Calculated properties

AuCuSn2 (space group P3m1), -2% uniaxial strain along [0001]; PET-OMat-S (machine-learned potential); cell volume per atom 21 A^3/atom
ZnMg (space group P4/mmm); PBEsol; cell volume per atom 17 A^3/atom
Ag5 Cl2 P1 S4 (space group Amm2); HSEsol; computed Eg (direct) 2.824 eV
Cu1 Ir1 Pt1 Ru1 (space group P4mm); PBEsol; volumetric mass density 16.96 g/cm3; average distance from each atom to its closest neighbor 2.628 Å; unit-cell parameter a 2.704 Å; c lattice constant 7.388 Å; mean distance d_avg of the 8 nearest atoms from the Pt site 2.678 Å
Ag (space group Cmcm); PET-OMat-S (machine-learned potential); ΔE vs. FCC 93.38 meV per atom
Ge1 In6 N8 Zn1 (space group P3m1); PBE; enthalpy of formation 0.1 eV per atom
Co1 Pd1 Pt1 (space group P3m1); TPSS; DOS within ~0.2 eV of EF 1.064 states/eV per atom; average vF 3.803 10⁵ m/s; electron spin polarization in an energy window around EF -65.87 %; largest atomic spin magnetic moment 2.022 μ_B
ordered PdGe0.5Si0.5 (space group Pmn21); PBEsol; cell volume per atom 15 A^3/atom